Calculated properties

Compound  Space group  System  Method  Calculated band gap [eV]
cubic CaPd₅  F4̄3m  using the SrPd₅ cell parameters  GGA-PBEsol  0.0